Simulation summary

## wurtzite aluminum nitride in P6₃mc, pair made of a Hf dopant on an Al site and an Al vacancy (HfAl–VAl), charge -1, spin 1/2, about C1 symmetry, nucleus: Hf with 5 N at 1.93 to 2.54 Å, part of the defect, 4.3 Å from the atom with the most spin
HSE results
remark: the isotropic part lacks core polarization
principal component of A(¹⁷⁷Hf) with the smallest absolute value: -0.08 MHz
hafnium-177 hyperfine interaction tensor eigenvalue with the middle absolute value: -0.39 MHz
¹⁷⁷Hf HFC principal value A_ii (greatest in magnitude): -0.54 MHz

## HfO2 in Pca21, La on Hf's site, charge +2, spin 3/2, about C1 symmetry, nucleus: O with 1 O at 2.08 Å and 4 Hf at 2.20 to 2.32 Å, 6.33 Å from the atom with the most spin
PBEsol on HSE06 geometries results
remark: a lower, rearranged state exists; the ground state is unsure; the defect's images may have set the spin's place; the electron may be partly the host's own
isotropic ¹⁷O HFCC: -15.3 MHz
¹⁷O anisotropic hfi parameter (A∥ − a)/2: -18.4 MHz
electric quadrupole interaction constant eQV_zz/h of O-17: -5.13 MHz
Voronoi atomic spin population ρ: 0.349 electrons

## Mg diffusion in bulk Ir
RPBE results
remark: the same calculation in r2SCAN missed its lab check
activation energy of diffusion, E_a, with any defect formation energy included: 3.97 eV

## a-In-Zn-O (cation ratio In:Zn = 2:1), O atom (bonded to 1 In and 3 Zn; 3.48 Å from the defect) at an O vacancy (charge 0; the missing O was bonded to 1 In and 2 Zn; nearest metals Zn at 1.7 Å, In at 1.8 Å, Zn at 2.4 Å, In at 3.5 Å and In at 3.5 Å)
HSE06 on r2SCAN geometries results
remark: such values missed their lab check; a learned potential made the glass; includes a lasting rearrangement of the glass
C_Q(¹⁷O): -3.79 MHz